Within DFT-r2SCAN, a Ga atom (bonded to 5 O; 2.47 Å from the defect) at interstitial H (charge +1; as a hydroxyl; nearest metals Ga at 2.3 Å, Ga at 2.5 Å, Ga at 2.6 Å, In at 2.8 Å and In at 2.9 Å) in indium gallium oxide (amorphous, 1 In per 2 Ga) (remark: not checked against measurements; a learned potential made the glass; without the cell's charged background, about 0.2 eV higher per unit of positive charge; with the core hole its sign may differ) is found to have an initial-state gallium 1s core-electron binding energy minus its mean value in the film without defects of 0.58 eV and an initial-state Ga 1s core-level binding energy shift relative to the same atom in the defect-free structure of 0.45 eV.

Within DFT-r2SCAN, a Ga atom (bonded to 5 O; to 4 O without the defect; 2.60 Å from the defect) at interstitial H (charge -1; as a hydroxyl; nearest metals Ga at 2.4 Å, Ga at 2.5 Å, Ga at 2.6 Å, Ga at 2.6 Å and Ga at 2.9 Å) in gallium zinc oxide (amorphous, 5 Ga per 1 Zn) (remark: not checked against measurements; a learned potential made the glass; metals trap two of the electrons; includes a lasting rearrangement of the glass; without the cell's charged background, about 0.2 eV higher per unit of positive charge; with the core hole its sign may differ) is found to have an initial-state gallium 1s core-electron binding energy minus its mean value in the film without defects of 0.41 eV and an initial-state Ga 1s core-level binding energy shift relative to the same atom in the defect-free structure of 0.30 eV.

Within DFT-r2SCAN, a Ga atom (bonded to 4 O; 2.92 Å from the defect) at an O vacancy holding one H (charge -1; as H on metal; the missing O was bonded to 1 In, 1 Ga and 2 Zn; nearest metals Zn at 1.6 Å, Zn at 1.8 Å, Ga at 2.2 Å, In at 2.3 Å and Zn at 2.6 Å) in amorphous In-Ga-Zn oxide (In:Ga:Zn = 1:3:6) (remark: not checked against measurements; a learned potential made the glass; it may ionize in a larger cell; metals trap two of the electrons, and in HSE06 such forms are almost never as stable as charge +1; without the cell's charged background, about 0.2 eV higher per unit of positive charge; with the core hole its sign may differ) is found to have an initial-state gallium 1s core-electron binding energy minus its mean value in the film without defects of 0.02 eV and an initial-state Ga 1s core-level binding energy shift relative to the same atom in the defect-free structure of -0.09 eV.

A Ga atom (bonded to 4 O; 2.00 Å from the defect) at an O vacancy (charge +2; the missing O was bonded to 2 Ga and 1 Zn; nearest metals Ga at 2.0 Å, Ga at 2.3 Å, Zn at 2.5 Å, Ga at 3.1 Å and Ga at 3.4 Å) in gallium zinc oxide (amorphous, 2 Ga per 1 Zn) was studied in DFT-r2SCAN (remark: not checked against measurements; a learned potential made the glass; includes a lasting rearrangement of the glass; without the cell's charged background, about 0.2 eV higher per unit of positive charge; with the core hole its sign may differ), where its initial-state gallium 1s core-electron binding energy minus its mean value in the film without defects equals 0.53 eV and its initial-state Ga 1s core-level binding energy shift relative to the same atom in the defect-free structure equals 0.40 eV.